crystal & symmetry & theory & calculated band gap E$_g$ [eV] \\
\hline
BeSiP2 & Amm2 & DFT-HSE06 & 0.71 \\
Ba3Au2Zn2P4 & P-3m1 & AM05 & 0.00 \\